Cu2GeO3 [No. 44] | MACE-MPA-0 (machine-learned potential) (remark: without LO-TO splitting) | highest-frequency Γ mode without LO–TO splitting 680 1/cm
Co2HfIn2Ir2Zr [No. 115] | DFT (r2SCAN) (remark: without LO-TO splitting) | highest-frequency Γ mode without LO–TO splitting 223 1/cm
Bi2CaO8Sn [No. 65] | DFT (PBEsol) (remark: without LO-TO splitting) | highest-frequency Γ mode without LO–TO splitting 661 1/cm
Au2Hf [No. 139], at p = 6 GPa | DFT (PBEsol) (remark: without LO-TO splitting) | highest-frequency Γ mode without LO–TO splitting 159 1/cm